Simulation summary

* short-circuited metal-insulator-metal stack (metal: Al(111), insulator: wurtzite AlN(0001)), 8 cation planes thick, fcc Al strained to fit the film, abrupt single-domain model, polarized from bottom to top, with one N moved from the film's outermost layer into the electrode at the bottom interface, one per 58 Å², neutral cell: r2SCAN+rVV10 (remark: not checked against measurements; an electrode reconstructed) reaction energy for nitrogen transfer from the film into the electrode 1.85 eV, ΔNe (Bader, defect to bottom electrode's own atoms) -1.71, number of electrons accepted from the defect by the atoms of the top electrode itself, from Bader charge analysis -0.02, Bader charge of the moved N -2.40 e, depth of the moved N past the electrode's first metal plane 1.96 Å
* the reaction BH2* → BH* + H* on Ni(111): r2SCAN+rVV10//rev-vdW-DF2 (remark: not checked against measurements) reaction energy relative to isolated adsorbed species, without coadsorbate interactions -0.12 eV
* Pca2₁ ZrO2:N (3.12% anion-site substitution, 1.56% of O sites vacant for charge compensation), (111) film at +2% biaxial strain, Zr32O61N2 cell: r2SCAN+rVV10 Z*(Zr), mean 5.33 e, Z*(O), mean -2.69 e, Z*(N), mean -3.16 e
* gaseous AsO2I, name: iododioxoarsenic: r2SCAN-D4//ωB97X-D3(BJ) (remark: not checked against measurements) first vertical ionization energy 10.55 eV, adiabatic ionization energy (AIE) 10.64 eV, adiabatic electron affinity 3.14 eV
* amorphous In-Zn-O with In:Zn = 1:1, O atom (bonded to 2 In and 2 Zn; 3.18 Å from the defect) at an O vacancy (charge 0; the missing O was bonded to 1 In and 3 Zn; nearest metals In at 1.7 Å, Zn at 1.7 Å, Zn at 1.7 Å, Zn at 2.6 Å and Zn at 3.3 Å): HSE06 on r2SCAN geometries (remark: such values missed their lab check; a learned potential made the glass) ¹⁷O quadrupolar coupling constant C_Q -2.80 MHz
* AlN, interstitial hydrogen, charge 0, spin 1/2, about C3v symmetry, nucleus: Al with 4 N at 1.88 to 1.90 Å, 3.69 Å from the atom with the most spin, mean of 3 alike: DD-PBE0 on HSE06 geometries (remark: this charge is never the stable one; the isotropic part lacks core polarization) isotropic ²⁷Al HFCC 5.52 MHz, ²⁷Al dipolar hyperfine coupling b (A∥ = a_iso + 2b) 0.60 MHz
* AlI on the mixed aluminum/cobalt-terminated CoAl (110) surface: optB88-vdW//rev-vdW-DF2 (remark: the same calculation in rev-vdW-DF2 missed its lab check on binding energies) G_ads (harmonic), 10 Pa, 200 °C -1.76 eV, G_ads (harmonic), 10 Pa, 300 °C -1.51 eV, G_ads (harmonic), 10 Pa, 400 °C -1.27 eV
* gas-phase reaction Al(NMe2)3 + H2O → Al(NMe2)2(OH) + HNMe2: CCSD(T)//PBE0-D3(BJ) (remark: not checked against measurements) enthalpy change of the reaction at 298 K -47.9 kJ/mol
* zinc-blende GeSi in F-43m, Pb on Si's site, ordered model, neutral, 1e20 defects/cm³: HSE06 (partly with r2SCAN force constants) + T-matrix and Boltzmann transport (remark: the same calculation in r2SCAN missed its lab check; the real, disordered material conducts heat much less well) lattice thermal conductivity reduction at 300 K 69 %, defect-induced thermal resistivity at 300 K 17 m K/kW
* freestanding Hf0.5Zr0.5O2 membrane with (100) faces and 2 cation layers, derived from the polar oIII polymorph (Pca2_1), polar axis c, Hf and Zr in alternate planes, in-plane lattice relaxed, with areas as cut, bare, faces named by its polarization as cut: HSE06 on r2SCAN+rVV10 geometries (remark: not checked against measurements; the film left that phase as it relaxed, and what it became depends on the search) slab energy in excess of the bulk crystal divided by the total area of both surfaces 0.663 J m-2, energy with respect to the bulk monoclinic (P21/c) phase 594.6 meV per cation, vacuum level difference between the polar faces (positive minus negative) 0.00 eV
* 180° domain boundary on (11-20) in wurtzite CuI, the armchair inversion boundary, at -3% biaxial strain across the polar axis: r2SCAN+rVV10 (remark: not checked against measurements; small changes of the gap are unreliable) theoretical E_gap (of a single domain, on the supercell's k-mesh) 1.72 eV, theoretical E_gap (with the walls, on the supercell's k-mesh) 1.66 eV, valence band maximum relative to that of a single domain -0.05 eV, CBO relative to a single domain -0.11 eV
* gas-phase protolysis CuCl + CH3CH(CH3)OH → Cu(CH3CH(CH3)O) + HCl: collision-limit rate theory on PBE0-D3(BJ)//ωB97X-D3(BJ) (remark: the same calculation in ωB97M-V missed its lab check on rates; no saddle was found, and the real rate may be far lower; the pair may be trapped as a complex) upper-bound log₁₀[k∞(100 °C)/(cm³ molec⁻¹ s⁻¹)] -27.0, upper-bound log₁₀[k∞(200 °C)/(cm³ molec⁻¹ s⁻¹)] -23.5, upper-bound log₁₀[k∞(300 °C)/(cm³ molec⁻¹ s⁻¹)] -21.1, upper-bound log₁₀[k∞(400 °C)/(cm³ molec⁻¹ s⁻¹)] -19.5
* zinc-blende GaSb in F-43m, Ti on Ga's site: r2SCAN+rVV10 with HSE06 band edges (remark: an unsure finite-size correction; unreliable, as a larger cell changes the relaxation energy greatly; this method missed its lab check on levels) relaxation energy for hole capture in charge state -1 0.05 eV
* amorphous In-Zn-O with In:Zn = 2:1, O atom (bonded to 2 In and 1 Zn; 2.47 Å from the defect) at interstitial H (charge -1; as H on metal; nearest metals Zn at 1.7 Å, In at 1.8 Å, Zn at 3.0 Å, In at 3.2 Å and In at 3.3 Å): r2SCAN (remark: such values missed their lab check; a learned potential made the glass; usually not the lowest form at this charge) ¹⁷O quadrupolar coupling constant C_Q 3.39 MHz, asymmetry parameter η of the electric field gradient tensor 0.20
* interstitial H in amorphous In-Ga-Zn oxide (In:Ga:Zn = 2:1:3), 162-atom sample no. 7, Fermi level at the conduction band minimum, against ½H2: r2SCAN (remark: a learned potential made the glass; not checked against measurements; includes a lasting rearrangement of the glass) lowest formation energy over all sites for a hydroxyl next to two trapped electrons at charge -1 -0.34 eV
* aqueous-phase [Co(H3SiO4)(H2O)5]+, octahedral, quartet, ligand bound by 1 O, protonated at O ×3; ligand, in any protonation state: silicate: ωB97M-V/SMD//B3LYP-D4 with no outer waters Co–ligand Wiberg bond order (O donor) 0.25, smallest Co–O(water) Wiberg bond index (WBI) 0.14, largest Co–water Wiberg bond order 0.15
* V_O with NH added, near the amorphous SiO2/amorphous InGaZnO4 interface, 5.6 Å into the amorphous SiO2 from interface 1: HISS (remark: one site in one model; not checked against measurements) binding energy of NH at the defect relative to a free NH radical (positive if bound), same charge +2 before and after 1.30 eV, binding energy of NH at the defect relative to a free NH radical (positive if bound), same charge +1 before and after 4.21 eV, binding energy of NH at the defect relative to a free NH radical (positive if bound), same charge 0 before and after 6.68 eV, energy gain upon attaching a gas-phase NH radical (EF − E_VBM = 0 in amorphous InGaZnO4) 1.30 eV, energy gained on binding a free NH radical with the Fermi energy at midgap in amorphous InGaZnO4 2.02 eV, energy gained on binding a free NH radical with the Fermi level at the bottom of the amorphous InGaZnO4 conduction band 5.37 eV
* antiparallel bilayer of Bi2Se3 on InSe in AbbA CbAcB stacking, sites lettered from the bottom, anions in capitals, strained to a common lattice: LDA (remark: not checked against measurements) energy relative to AbbA BaCbA stacking -26.28 meV per unit cell, interlayer gap Δz between the interfacial atomic planes 2.600 Å, electrostatic potential of the top vacuum region relative to the bottom one -27.0 mV, interlayer C-mode frequency (rigid-layer approximation) 16.9 cm^-1, layer-breathing phonon frequency with the layers treated as rigid 23.5 cm^-1
* rhombohedral InSe, interstitial ruthenium, in the growth that favours it most, with chemical potentials relative to the elements of 0 eV for Ru: r2SCAN+rVV10 with HSE06 band edges (remark: a lower state may be missing; the defect may not keep this charge in a larger cell; not checked against measurements) defect formation energy ΔHD,q (q = -2, EF = EV) 4.98 eV
* a-Si3N4 with 4.3 NH2/nm² and 4.3 NH/nm², C atom (bonded to 3 H and C) of intact adsorbed MeCHO, coverage 0.86 per nm²: PBEsol ΔSCF on r2SCAN+rVV10 geometries (remark: its lab check passed, but had no case like this; one small patch, and a learned potential made the glass; the surface is metastable, as it has a lower form; at best metastable, as a reacted form is lower) C 1s core-level binding energy (CLBE, from the surface's pre-adsorption vacuum level, aligned to one measured peak) 289.18 eV
* amorphous mixed oxide of indium, gallium and zinc in the atomic proportions 2:2:1, O atom (neighbours Ga at 1.90 Å (which has 3 O), In at 2.14 Å (5 O), In at 2.14 Å (5 O); 2.89 Å from the defect) at interstitial H (charge -1; as H on metal; nearest metals Ga at 1.6 Å, In at 2.5 Å, Zn at 3.3 Å, Zn at 3.3 Å and In at 3.3 Å): HSE06 on r2SCAN geometries (remark: such values missed their lab check; a learned potential made the glass; usually not the lowest form at this charge) ¹⁷O quadrupolar coupling constant C_Q 5.45 MHz, asymmetry parameter η of the electric field gradient tensor 0.49
* O_i in a-Ga2O3, at a site where it rests at charge 0 as a peroxide ion, with O bonded to Ga at 1.93 Å, Ga at 2.05 Å, and O bonded to Ga at 1.85 Å, Ga at 2.02 Å, Fermi level at the conduction band minimum, against ½O2: DD-PBE0 (remark: a learned potential made the glass; not checked against measurements, and a related check on crystals missed; one site in one model) formation energy in charge state 0 1.23 eV, formation energy in charge state -2 -3.49 eV
* the gas-phase ligand exchange GeH4 + SiH2Cl2 → GeH3Cl + SiH3Cl: ωB97M-V//ωB97X-D3(BJ) (remark: not checked against measurements) ΔH of reaction at 298 K 29.0 kJ/mol, Gibbs free energy of reaction at 100 °C and 1 bar 25.1 kJ/mol, Gibbs free energy of reaction at 200 °C and 1 bar 24.0 kJ/mol, Gibbs free energy of reaction at 300 °C and 1 bar 23.0 kJ/mol, Gibbs free energy of reaction at 400 °C and 1 bar 21.9 kJ/mol
* the gas-phase dissociative ionization e⁻ + Hf(NMe2)2(OiPr) → Hf(NMe2)(OiPr) + NMe2⁺ + 2 e⁻: ωB97M-V//ωB97X-D3(BJ) (remark: not checked against measurements; a ground state's spin is unsure; the ion is taken intact, though it has a lower isomer) 0 K thermochemical threshold energy 12.46 eV